Computed values

Task: estimate the LDA (VWN) result for Ta3Ru (space group P4/mmm).
Answer: D(E) averaged from about 0.2 eV below to about 0.2 eV above E_F 0.471 states/eV per atom and ⟨v_F⟩ 5.298 10⁵ m/s

Task: estimate the WC result for Nb3VSi2C2 (space group P3m1).
Answer: D(E) averaged from about 0.2 eV below to about 0.2 eV above E_F 0.408 states/eV per atom

Task: estimate the HISS result for Pt2Te (space group P6_3/mmc).
Answer: D(E) averaged from about 0.2 eV below to about 0.2 eV above E_F 0.361 states/eV per atom

Task: estimate the DFT-PBEsol result for WCu2Al (space group P4/mmm).
Answer: D(E) averaged from about 0.2 eV below to about 0.2 eV above E_F 0.256 states/eV per atom, ⟨v_F⟩ 6.805 10⁵ m/s, Hill-averaged shear modulus G_H 86.65 GPa, modulus of elasticity (Hill average) 225.5 GPa, elastic constant C11 314.8 GPa and elastic constant C12 125.3 GPa

Task: estimate the DFT-PBEsol result for AuSi (space group Pnma) (with the lattice vectors of AuAl).
Answer: D(E) averaged from about 0.2 eV below to about 0.2 eV above E_F 0.382 states/eV per atom

Q: What does hybrid DFT (HSE06) give for HfZrMoPd (space group P4mm)?
A: The D(E) averaged from about 0.2 eV below to about 0.2 eV above E_F is 0.530 states/eV per atom and the ⟨v_F⟩ is 4.733 10⁵ m/s.

Task: estimate the MS-B86bl result for BaAu2 (space group P6/mmm) (with the lattice vectors of BaCu2).
Answer: D(E) averaged from about 0.2 eV below to about 0.2 eV above E_F 0.453 states/eV per atom and ⟨v_F⟩ 5.822 10⁵ m/s

Q: What does DFT-PBEsol give for TaMoCuPt (space group Pmmm)?
A: The D(E) averaged from about 0.2 eV below to about 0.2 eV above E_F is 0.925 states/eV per atom, the ⟨v_F⟩ is 3.815 10⁵ m/s, the Hill-averaged shear modulus G_H is 86.12 GPa, the modulus of elasticity (Hill average) is 231.3 GPa, the VRH Poisson's ratio is 0.343 and the longitudinal sound velocity v_l (polycrystalline) is 4.890 km s⁻¹.

Q: What does hybrid DFT (HSE06) give for SrAuZn2Sn (space group Imm2)?
A: The D(E) averaged from about 0.2 eV below to about 0.2 eV above E_F is 0.387 states/eV per atom.

Task: estimate the r2SCAN+D3(BJ)+SOC result for ZrNbSb (space group I4/mmm).
Answer: D(E) averaged from about 0.2 eV below to about 0.2 eV above E_F 0.533 states/eV per atom

Q: What does optB88-vdW give for Ag2SbS3 (space group Imm2)?
A: The D(E) averaged from about 0.2 eV below to about 0.2 eV above E_F is 0.344 states/eV per atom.

Task: estimate the LDA (VWN) result for delta-AuSn (space group P6_3/mmc).
Answer: D(E) averaged from about 0.2 eV below to about 0.2 eV above E_F 0.329 states/eV per atom and ⟨v_F⟩ 11.39 10⁵ m/s